crystal & space group & theory & density of states within about 0.4 eV of the Fermi energy [states/eV per atom] \\
\hline
La$_{3}$Y$_{3}$Hg$_{3}$Mg$_{2}$Al & Imm2, no. 44 & rVV10 & 0.962 \\